* baddeleyite-type HfO₂, Ba-Ti pair (Ba_{Hf}–Ti_{Hf}), in its lowest form at each charge: DD-r²SCAN (remark: not checked against measurements) lowest principal value of the elastic dipole (positive if it expands the crystal) (charge -2, Fermi level at the valence band top) 14.4 eV, middle principal value of the elastic dipole (positive if it expands the crystal) (charge -2, Fermi level at the valence band top) 20.1 eV, highest principal value of the elastic dipole (positive if it expands the crystal) (charge -2, Fermi level at the valence band top) 38.8 eV
* α-Al₂O₃, Cl-vacancy pair (Cl_{O}–Vac_{Al}), in its lowest form at each charge: DD-r²SCAN (remark: the spin is unsure; not checked against measurements) lowest principal value of the elastic dipole (positive if it expands the crystal) (charge 0) 7.2 eV, middle principal value of the elastic dipole (positive if it expands the crystal) (charge 0) 7.9 eV, highest principal value of the elastic dipole (positive if it expands the crystal) (charge 0) 29.0 eV